Calculated properties

## monoclinic ZrO₂, Be_Zr center, net magnetization 1 μB (q = -1), 0 μB (q = -2)
r²SCAN results
remark: it has rearranged away from the named sites; one charge is never the lowest (negative U)
mass-weighted displacement ΔQ between the charge states (-1/-2): 2.26 amu^½ Å
largest displacement of an atom between the charge states (-1/-2): 0.17 Å

## gaseous Ru(EtCp)Me, name: (ethylcyclopentadienyl)(methyl)ruthenium
G0W0@ωB97X-D3(BJ)//ωB97X-D3(BJ) results
remark: not checked against measurements
binding energy of occupied level 7 (counted from the highest, with levels of like energy grouped): 12.5 eV
binding energy of occupied level 8 (counted from the highest, with levels of like energy grouped): 12.8 eV
binding energy of occupied level 9 (counted from the highest, with levels of like energy grouped): 13.2 eV
binding energy of occupied level 10 (counted from the highest, with levels of like energy grouped): 13.3 eV
binding energy of occupied level 11 (counted from the highest, with levels of like energy grouped): 14.0 eV
binding energy of occupied level 12 (counted from the highest, with levels of like energy grouped): 14.7 eV

## AlN, Ga_Al–Li_Al, charge 0, spin 1, about Cs symmetry, nucleus: Ga with 4 N at 1.92 to 1.95 Å, part of the defect, 3.17 Å from the atom with the most spin
DD-PBE0 on HSE06 geometries results
remark: the isotropic part lacks core polarization
isotropic ⁶⁹Ga hyperfine coupling a: -47.0 MHz
axial ⁶⁹Ga hyperfine coupling b (A∥ = a + 2b): -0.75 MHz

## BH₂OC(CF₃)(CHC(CF₃)(O))* → BHOC(CF₃)(CHC(CF₃)(O))* + H* on Ir(211)
rev-vdW-DF2 results
remark: the barrier may be far too high, as the path may not begin at the reactant's lowest pose
net Bader charge on the adsorbate in the transition state: -0.66 e

## pre-reaction complex of the gas-phase protolysis Mo(CH₃O)Cl₄ + CH₃OH → Mo(CH₃O)₂Cl₃ + HCl, spin multiplicity 2
ωB97X-D3(BJ) results
H-Cl distance (bond that the reaction forms): 2.39 Å
H-Cl Mayer bond order (bond that the reaction forms): 0.04

## RuCp2 adsorbed on bare 4H-SiC(11-20), adsorbed without dissociation, 0.93/nm²
r2SCAN+rVV10 results
remark: this method missed its lab check; partly dissociated, with a bond stretched by over 18%
adsorption energy (negative if bound): -3.18 eV

## Al₇BN₈ (space group Cm, No. 8), Sc_Al center, alloy with ordered site occupancy, 4b crystallographic site with 4 adjacent nitrogen atoms, 1.90 Å away on average
HSE06 results
distance from the Sc atom to its nearest neighbour, N (charge -2): 2.07 Å
displacement of the Sc atom from the lattice site (charge -2): 0.19 Å

## a-In–Ga–Zn–O with cation ratio In:Ga:Zn = 3:2:1, O atom (bonded to 4 In; 3.11 Å from the defect) at an O vacancy holding one H (charge -1; as H on metal; the missing O was bonded to 2 In and 1 Ga; nearest metals Ga at 1.9 Å, In at 2.3 Å, In at 2.3 Å, In at 3.3 Å and In at 3.5 Å)
r²SCAN results
remark: not checked against measurements; a learned potential made the glass; it may ionize in a larger cell; metals trap two of the electrons, and in HSE06 such forms are almost never as stable as charge +1; without the cell's charged background, about 0.2 eV higher per unit of positive charge; with the core hole its sign may differ
initial-state O 1s binding-energy shift (relative to its element's mean in the defect-free film): 0.17 eV
initial-state O 1s binding-energy shift (relative to the same atom without the defect): 0.09 eV

## surface reaction BH₂N(C(CH₃)(NCH₃))(CH₃)(ads) → Me-amd(ads) + BH₂(ads) on Ru(101̄1), Me-amd: N,N'-dimethylacetamidinate
harmonic transition-state theory on RPBE//rev-vdW-DF2 results
remark: a lower, chelated state may have been missed
log10 of the forward rate constant in s⁻¹ (200 °C): 2.4
log10 of the forward rate constant in s⁻¹ (300 °C): 4.4
log10 of the forward rate constant in s⁻¹ (400 °C): 5.8

## Si, Sn_Si–Coᵢ, charge +1, spin 1, about C2v symmetry, nucleus: Si with 4 Si at 2.36 to 2.39 Å and 1 Co at 2.70 Å, 2.7 Å from the atom with the most spin
r2SCAN on HSE06 geometries results
net spin on the atom (in its Voronoi cell): -0.010 electrons

## amorphous ternary oxide containing indium and gallium in a mole ratio of 1 to 2, O atom (of a hydroxyl; neighbours Ga at 1.85 Å (which has 4 O), In at 2.35 Å (6 O), In at 2.49 Å (6 O); H at 1.013 Å; 1.01 Å from the defect) at interstitial H (charge +1; as a hydroxyl; nearest metals Ga at 2.4 Å, In at 2.8 Å, Ga at 2.8 Å, In at 3.0 Å and Ga at 3.1 Å), broadened by 1 eV, energy scale aligned to the experimental peak of ZnO
r2SCAN with half a core hole results
remark: such values missed their lab check; a learned potential made the glass
onset of the O K-edge absorption (where the cross-section reaches 0.25 Mb): 533.38 eV
centroid of the O K-edge absorption (over 528 to 548 eV): 540.17 eV
peak energy of the O K-edge absorption (1st of 3 peaks): 535.6 eV
peak energy of the O K-edge absorption (2nd of 3 peaks): 537.9 eV
peak energy of the O K-edge absorption (3rd of 3 peaks): 540.9 eV

## Ge(100)-(2×1), with one H on each dimer atom, reaction Ge-H* + SiH2Cl2 → Ge-Cl* + SiH3Cl (ligand's swap with surface hydrogen), 1.28 nm² cell
RPBE//r2SCAN+rVV10 results
remark: not checked against measurements
activation barrier (from the adsorbed state): 1.44 eV
transition-state energy (relative to the separated reactants): 1.69 eV
reverse barrier (from the adsorbed products): 1.39 eV
overall barrier (largest rise from any state to a later one, desorption included): 1.69 eV

## the third intermediate in the aqueous cleavage of the Zr-O bond of Zr(OH)3-OZr(OH)3 (a cluster model of ZrO2) by two HF, 3 further explicit waters, etchant at 1 mol/L, its parts already together, a path on which the metal first binds the new group; at this point: with the bond whole and a new group other than water on the metal
ωB97M-V/SMD//B3LYP-D4 results
Zr-O Wiberg bond order (bond to the leaving group): 0.46
intrinsic atomic orbital charge on the leaving O: -0.82 e

## SiO₂ on Si(001) under 1.5% biaxial tensile strain, O atom (bonded to 2 Si at 1.62 to 1.69 Å with an angle of 154°; 2.2 Å from the defect's centre; 1.9 Å into the Si from the interface) at a Si vacancy (charge -1; spin moment 1 μB; 2.1 Å into the Si from the interface) in a stack
r2SCAN ΔSCF on HSE06 geometries results
remark: atoms' shifts narrowly missed their lab check; one small model of the interface; the mean of any spin-split line; atoms move off their sites
core-level O 1s binding-energy shift (relative to the same atom without the defect): -1.06 eV

## monoclinic HfO₂ (space group P2₁/c, No. 14), Irᵢ center, charge +2, spin 1/2, about Ci symmetry, nucleus: Hf with 7 O at 2.04 to 2.25 Å and 1 Ir at 2.58 Å, 2.58 Å from the atom with the most spin, mean of 2 alike
PBEsol on HSE06 geometries results
remark: hardly checked against measurements for such a metal; the isotropic part lacks core polarization
isotropic ¹⁷⁷Hf hyperfine coupling a: -3.66 MHz
axial ¹⁷⁷Hf hyperfine coupling b (A∥ = a + 2b): 0.55 MHz

## ordered In₀.₅Al₀.₅P (space group P4̄m2, No. 115), Sn_In center
r²SCAN results
Bader charge of the Sn atom (defect charge +1): 1.08 e

## short-circuited TiN(111)/Pca2_1-Hf₀.₅Zr₀.₅O₂(001)/TiN(111) heterostructure with each electrode terminated by its Ti plane, t = 8 cation planes, cation-ordered alloy, rock-salt TiN strained to lattice-match the film, sharp single-domain model, P measured from the cubic fluorite phase, Ta substituted for the electrode metal in its first plane at the top interface, P directed toward the top interface
spin-polarized r2SCAN+rVV10 on geometries relaxed without spin results
remark: the same calculation in HSE06 missed its lab check
electron barrier (interface that the polarization points away from): 0.92 eV
electron barrier (interface that the polarization points toward): 1.32 eV
hole barrier (interface that the polarization points away from): 3.70 eV
hole barrier (interface that the polarization points toward): 3.29 eV

## InGaZnO4 (R3m) with W on 6.25% of the Zn sites (7.7×10²⁰ cm⁻³), crystal with Ga and Zn in separate layers, periodic array of neutral dopants, at the undoped r2SCAN lattice, site symmetry 3m, no spin-orbit coupling
LAK on r2SCAN geometries results
remark: the same calculation in HSE06 missed its lab check
rise of the absorption edge (undoped host with as many electrons in rigid bands): 1.409 eV
optical effective mass (undoped host with as many electrons in rigid bands): 0.497 m_e
unscreened plasma energy (undoped host with as many electrons in rigid bands): 2.06 eV

## amorphous In-Ga-Zn oxide (In:Ga:Zn = 4:2:3), In atom (neighbours O at 2.11, 2.12, 2.13, 2.18, 2.19 and 2.36 Å; nearest metal Zn at 3.12 Å; 7.28 Å from the defect) at an O vacancy holding one H (charge 0; as H on metal; the missing O was bonded to 1 In, 1 Ga and 1 Zn; nearest metals Ga at 2.1 Å, Zn at 2.2 Å, In at 2.5 Å, Zn at 3.0 Å and Zn at 3.5 Å)
r²SCAN results
remark: not checked against measurements; a learned potential made the glass; it may ionize in a larger cell; this method's Ga and In couplings were 30 to 70% too small in two measured radicals; the isotropic part lacks core polarization; this form is never the stable one in HSE06
isotropic ¹¹⁵In hyperfine coupling: 62.6 MHz
principal ¹¹⁵In hyperfine value (smallest in size): 61.4 MHz
principal ¹¹⁵In hyperfine value (middle in size): 61.4 MHz
principal ¹¹⁵In hyperfine value (largest in size): 65.0 MHz

## AlAs, Si_Al–V_As, lowest formation energy configuration for each q
HSE06 results
remark: the pair may not be bound; not checked against measurements
transition level above the valence band top at a hydrostatic volume change of -1.5% (+2/0): 0.831 eV
transition level above the valence band top at a hydrostatic volume change of +1.5% (+2/0): 1.001 eV
transition level above the valence band top at +2% biaxial strain in the (001) plane in the most favourable orientation (+2/0): 0.898 eV
transition level above the valence band top at +1% strain under uniaxial stress along [110] in the most favourable orientation (+2/0): 0.887 eV

## gas-phase formation of Rh(PH₂)(CO)₂ and HCl from RhCl(CO)₂ and PH₃ by protonolysis
ωB97X-D3(BJ) results
reaction entropy at 298 K and 1 bar: -3.2 J/(mol K)
zero-point contribution to the reaction enthalpy: -3.6 kJ/mol

## Si–C bond cleavage in the low-k organosilicate cluster model Si(OSiH₃)(OH)₂–CH₃ by two HF molecules in aqueous solution, reactants plus 3 explicit H2O, preformed etchant complex conc. 1 M, associative mechanism, alt. to lowest path found
LC-ωPBE-D3(BJ)/SMD//B3LYP-D4 results
remark: this method missed its lab check
Gibbs energy barrier at 25 °C (largest rise from the reactants or any minimum reached first): 175.5 kJ/mol

## bilayer of a-Al₂O₃ on top of a-InGaZnO₄, added F atom (bonded to 1 Ga at 1.93 Å and 1 Zn at 2.11 Å with an angle of 117°; 2.6 Å into the amorphous InGaZnO4 from the interface) at Sn on Ga's site with added F (charge 0; 2.8 Å into the amorphous InGaZnO4 from the interface) in a stack
PBEsol ΔSCF on HSE06 geometries results
remark: atoms' shifts narrowly missed their lab check; one small model of the interface; includes a wider rearrangement of the stack
core-level F 1s binding energy (from the valence band maximum of amorphous InGaZnO4, calibrated to one measured line): 682.50 eV

## reactant complex of the gas-phase abstraction Ir(Me-amd)(CO)2 + CH3 → Ir(CH3NC(CH2)NCH3)(CO)2 + CH4, doublet; Me-amd: N,N'-dimethylacetamidinate
ωB97X-D3(BJ) results
C-H distance (bond that the reaction breaks): 1.10 Å
C-H Mayer bond order (bond that the reaction breaks): 0.93
C-H distance (bond that the reaction forms): 2.92 Å
C-H Mayer bond order (bond that the reaction forms): 0.02

## amorphous ternary oxide containing indium and gallium in a mole ratio of 1 to 1, In atom (bonded to 5 O; 3.62 Å from the defect) at interstitial H (charge +1; as a hydroxyl; nearest metals Ga at 2.4 Å, Ga at 2.5 Å, Ga at 2.5 Å, Ga at 2.6 Å and In at 3.2 Å)
HSE06 on r2SCAN geometries results
remark: such values missed their lab check, which had only other elements; a learned potential made the glass
quadrupole coupling C_Q of ¹¹⁵In: 186 MHz

## Ru at the Mo(110)/bcc Ta(110) coincidence interface, Γ = 1/0.63 atoms/nm², 9:8 interface supercell, twisted by 19.5°, Ta lattice strained 1.1% and 1.1%
r²SCAN results
remark: not checked against measurements; an idealized interface, with no sites tried inside the Ta; an atom of the conductor has entered the other material
free-surface segregation energy from a substitutional site in bulk Mo (negative if bound) (solute on the Ta fracture surface): -2.01 eV

## amorphous ternary oxide containing indium and zinc in a mole ratio of 1 to 3, Zn atom (neighbours O at 1.86, 1.87 and 1.94 Å; nearest metal Zn at 3.03 Å; 2.13 Å from the defect) at an O vacancy (charge +2; the missing O was bonded to 1 In and 3 Zn; nearest metals Zn at 2.1 Å, Zn at 2.1 Å, In at 2.5 Å, Zn at 2.8 Å and In at 3.3 Å)
LAK ΔSCF on r2SCAN geometries results
remark: not checked against measurements; a learned potential made the glass; without the cell's charged background, about 0.2 eV higher per unit of positive charge
core-level Zn 2p binding-energy shift (relative to its element's mean in the defect-free film): 0.80 eV

## ordered Ga₀.₈₇₅Al₀.₁₂₅As (space group F4̄3m, No. 216), Ta_Al center, ordered compound, μ_i set to the pure elements
r2SCAN with HSE06 band edges results
remark: not checked against measurements
formation energy with Fermi level in mid gap: 2.61 eV
most stable charge with Fermi level in mid gap: 0.00 e

## AbbA AbbA stacking of a parallel GaSe bilayer, P_⊥ = 2 GPa, sites bottom → top, anions uppercase
HSE06-D3(BJ) on r2SCAN+rVV10 geometries results
remark: not checked against measurements; sensitive to the layer spacing, which this method didn't relax
energy (enthalpy) relative to AbbA BccB stacking: 200.01 meV per unit cell

## gaseous GaH2(OtBu), name: (tert-butoxo)dihydridogallium
binary-encounter-Bethe (BEB) theory on G0W0 levels//ωB97X-D3(BJ) results
remark: not checked against measurements
total electron-impact ionization cross section at 12 eV: 0.391 Å²
total electron-impact ionization cross section at 15 eV: 1.99 Å²
total electron-impact ionization cross section at 20 eV: 5.86 Å²
total electron-impact ionization cross section at 30 eV: 11.4 Å²
total electron-impact ionization cross section at 50 eV: 16.0 Å²
total electron-impact ionization cross section at 70 eV: 17.1 Å²

## m-HfO₂(001) on a-SiO₂, Hf atom (bonded to 6 O at 2.05 to 2.39 Å; 2.0 Å from the defect's centre; 6.3 Å into the monoclinic HfO2 from the other interface) at an O vacancy (charge 0; 5.9 Å into the monoclinic HfO2 from the interface) in a stack
PBEsol ΔSCF on HSE06 geometries results
remark: atoms' shifts narrowly missed their lab check; one small model of the interface; the frozen core made Hf's shifts 21% too large in test molecules
core-level Hf 4f binding-energy shift (relative to the mean line inside the monoclinic HfO2 without the defect): -0.37 eV
initial-state part of the Hf 4f shift (relative to the mean line inside the monoclinic HfO2 without the defect): 0.01 eV
final-state (screening) part of the Hf 4f shift (relative to the mean line inside the monoclinic HfO2 without the defect): -0.38 eV

## amorphous In-Zn oxide (In:Zn = 2:1), O atom (bonded to 4 In; 3.79 Å from the defect) at interstitial H (charge -1; as H on metal; nearest metals In at 1.8 Å, In at 2.1 Å, In at 2.4 Å, Zn at 3.0 Å and Zn at 3.1 Å)
HSE06 on r2SCAN geometries results
remark: such values missed their lab check; a learned potential made the glass; usually not the lowest form at this charge
quadrupole coupling C_Q of ¹⁷O: 1.95 MHz